reaction Rh(acac)(CO)2* + O* → Rh(CO)2* + CH3C(O)2CHC(CH3)O* on Rh(111), acac: acetylacetonate by r²SCAN+rVV10//rev-vdW-DF2 (remark: the same calculation in rev-vdW-DF2 missed its lab check; the saddle is only one stage's, and another may be higher; DFT didn't follow the whole path; the slab's lower magnetic state isn't used) -> activation barrier with respect to the separately adsorbed reactants 1.78 eV
H2O* + I* → HI* + OH* on NiSi(111) (Ni/Si termination) by r²SCAN+rVV10//rev-vdW-DF2 (remark: the same calculation in rev-vdW-DF2 missed its lab check) -> activation barrier with respect to the separately adsorbed reactants 0.76 eV
dehydrogenation of CH3CH2OH* to CH3CH2O* by adsorbed N,N'-dimethylacetamidinate to form the adsorbed amidine on Ir(111), HMe-amd: N,N'-dimethylacetamidine, Me-amd: N,N'-dimethylacetamidinate by optB88-vdW//rev-vdW-DF2 (remark: the same calculation in rev-vdW-DF2 missed its lab check; the top lies below the separated reactants or products) -> activation barrier with respect to the separately adsorbed reactants 0.31 eV
reaction Mo(acac)* + H* → Mo* + Hacac* on Mo(110), Hacac: acetylacetone (enol), acac: acetylacetonate by rev-vdW-DF2 (remark: this method missed its lab check; the barrier may be far too high, as the path may not begin at the reactant's lowest pose; only an estimate, as no saddle converged) -> activation barrier with respect to the separately adsorbed reactants 1.41 eV
reaction Ir(Me-amd)(CO)2* + H* → Ir(CO)2* + HMe-amd* on Si-terminated IrSi(011) (axes b < a < c), HMe-amd: N,N'-dimethylacetamidine, Me-amd: N,N'-dimethylacetamidinate by rev-vdW-DF2 (remark: this method missed its lab check) -> activation barrier with respect to the separately adsorbed reactants 0.48 eV
step in which adsorbed NH3 and adsorbed O react to give adsorbed NH2 and adsorbed OH on Ru(10-11) by rev-vdW-DF2 (remark: this method missed its lab check) -> activation barrier with respect to the separately adsorbed reactants 0.96 eV
the reaction Al(CH3)3* + TiF4* → Al(CH3)3F* + TiF3* on Al-terminated γ-TiAl(110) by optB88-vdW//rev-vdW-DF2 (remark: the same calculation in rev-vdW-DF2 missed its lab check; a much lower path may exist; only an estimate, as no saddle converged; further bonds break past the saddle) -> activation barrier with respect to the separately adsorbed reactants 1.68 eV
Ti(NH2)Br* + H* → Ti(NH2)* + HBr* on TiN(100) (N/Ti termination) by rev-vdW-DF2 (remark: this method missed its lab check; freeing the products takes more than this barrier; a lower minimum lies just before the saddle; a reactant or product has no intact minimum) -> activation barrier with respect to the separately adsorbed reactants 2.78 eV
surface step TaI* + H* → Ta* + HI* over Si-terminated TaSi2(10-12) by rev-vdW-DF2 (remark: this method missed its lab check) -> activation barrier with respect to the separately adsorbed reactants 2.70 eV
reaction between adsorbed Al(N(CH3)2)2 and adsorbed TiF4 yielding Al(N(CH3)2)2F and TiF3 adsorbates on aluminum-terminated Al3Ti(110) by RPBE//rev-vdW-DF2 -> activation barrier with respect to the separately adsorbed reactants 0.66 eV
*MoOCl4 + *SiH3 → *MoOCl3 + *SiH3Cl on Si-terminated Mo5Si3(110) by RPBE//rev-vdW-DF2 (remark: further bonds break past the saddle) -> activation barrier with respect to the separately adsorbed reactants 1.67 eV
the reaction Mo(NH2)F5* + H* → Mo(NH2)F4* + HF* on Mo/N-terminated β-Mo2N(001) by optB88-vdW//rev-vdW-DF2 (remark: the same calculation in rev-vdW-DF2 missed its lab check) -> activation barrier with respect to the separately adsorbed reactants 1.14 eV
step in which adsorbed CHNC and adsorbed O react to give adsorbed CNC and adsorbed OH on Co(0001) by r²SCAN+rVV10//rev-vdW-DF2 (remark: the same calculation in rev-vdW-DF2 missed its lab check) -> activation barrier with respect to the separately adsorbed reactants 1.20 eV
reaction Co(iPr-amd)2* + H* → Co(iPr-amd)* + HiPr-amd* on Co/Si-terminated CoSi(100), HiPr-amd: N,N'-diisopropylacetamidine, iPr-amd: N,N'-diisopropylacetamidinate by rev-vdW-DF2 (remark: this method missed its lab check; close to its periodic image, so may depend on the cell's size; the barrier may be far too high, as the path may not begin at the reactant's lowest pose) -> activation barrier with respect to the separately adsorbed reactants 1.17 eV